Computed values

Task: estimate the LDA result for ordered Ge₀.₅Sn₀.₅TaC (P3m1, #156) (+0.5% (0001) biaxial strain).
Answer: length of lattice vector a 3.375 Å, length of lattice vector c 10.02 Å, theoretical density 9.700 g/cm3, average nearest-neighbor distance 2.156 Å, minimum first-shell distance around C 2.023 Å and distance from carbon to the furthest atom in its first coordination sphere 2.122 Å

Task: estimate the PET-OMat-S (machine-learned potential) result for TiCrC2 (P4/mmm).
Answer: cell volume per atom 9.4 Å3/atom

Task: estimate the PET-OMat-S (machine-learned potential) result for Ni₆PtFe (P4/mmm, #123).
Answer: compression modulus 193 GPa

Q: What does HSE06 give for Zr₄N₄SO (Cm, #8)?
A: The calculated E_gap is 3.10 eV.

Task: estimate the PBEsol result for ZnSiN₂ (P3m1, #156) (+1.5% (0001) biaxial strain).
Answer: energy relative to the unstrained structure 5.601 meV/atom and avg. in-plane stress (+ = tension) 5.748 GPa

Q: What does GW (G0W0@PBE) give for SnCO₄ (I-4, #82)?
A: The calculated direct gap Eg,dir is 5.209 eV.

Q: What does HSE06 give for TaSbMo2O11 (R3m)?
A: The calculated E_gap is 4.39 eV.

Q: What does WC give for AuCu3-type YIn3 (Pm-3m)?
A: The density of states N(E) averaged over approximately EF ± 0.2 eV is 0.466 states/eV per atom.